solid C12H37B2N5Si2 (SMILES CN(C)B(N[Si](C)(C)C)N(B(N(C)C)N(C)C)[Si](C)(C)C), molecular crystal, space group P21/c, 4 formula units per primitive cell
functional: r2SCAN-D4//rev-vdW-DF2
remark: the same calculation in rev-vdW-DF2 missed its lab check on differences between like compounds; melting and decomposition are ignored
log10 of the vapor pressure in Pa (25 °C): -0.1
log10 of the vapor pressure in Pa (75 °C): 2.5
log10 of the vapor pressure in Pa (125 °C): 4.4
log10 of the vapor pressure in Pa (175 °C): 5.8
sublimation temperature at a vapor pressure of 1 Torr: 340 K

solid Mg(C2H12B2N)2(dme) (C2H12B2N has SMILES [BH3-][N+]([BH3-])(C)C), molecular crystal, space group C2/c, 4 formula units per primitive cell
functional: r2SCAN-D4//rev-vdW-DF2
remark: the same calculation in rev-vdW-DF2 missed its lab check on differences between like compounds; melting and decomposition are ignored; this method overstates metal-organics' vapor pressures, on average over tenfold
log10 of the vapor pressure in Pa (25 °C): -2.7
log10 of the vapor pressure in Pa (150 °C): 2.9
log10 of the vapor pressure in Pa (200 °C): 4.3
log10 of the vapor pressure in Pa (250 °C): 5.4
sublimation temperature at a vapor pressure of 1 Torr: 401 K